Computed values

crystal, space group, case, method, result
BaFeRhP2, "I-4m2, No. 119", uniaxially strained by +0.5% along [001], r²SCAN+rVV10, calculated Eg 0.00 eV
NbPtSi, "P63mc, No. 186", -, DFT (PBEsol), "softest optical mode frequency at q = 0 (negative if unstable) 100.5 cm-1; ρab (phonon-limited, 300 K) 78.31 μΩ·cm; c-axis electron-phonon resistivity at 300 K 96.32 μΩ·cm; electron-phonon interaction constant lambda 0.858"
Na2OsZnC6N6, "Fm-3m, No. 225", -, TASK, absorption edge at α = 10 μm⁻¹ 5.392 eV; reflectance (589 nm) 7.198 %; refractive index n (λ = 589 nm) 1.733; k at 589 nm 0.000; refractive index n (λ = 193 nm) 1.907; k at 193 nm 1.169
HfZn3, "Pm-3m, No. 221", -, SOGGA, B0 119 GPa
TiNi6P4, "P-6m2, No. 187", -, r2SCAN meta-GGA, volume per atom 11.5 Å^3/atom
CaLa2Ir, "R3m, No. 160", under 2 GPa pressure, PET-OMat-S (machine-learned potential), softest optical mode frequency at q = 0 (negative if unstable) 65.07 cm-1
AgLa, "Pm-3m, No. 221", same cell size and shape as MgLa, HSE03, mean density of states in a window of roughly ±0.2 eV centred on EF 0.794 states/eV per atom; Fermi-surface average of vF 5.448 10⁵ m/s
ordered Hf0.5Ti0.5As0.5P0.5, "P-6m2, No. 187", -, MACE-MPA-0 (machine-learned potential), stiffness matrix element C44 122.3 GPa; Poisson's ratio νH in the Hill approximation 0.230; longitudinal sound speed in the polycrystalline material 5.616 km/s; polycrystalline transverse sound velocity 3.324 km/s; Debye temperature from elastic constants 420.6 K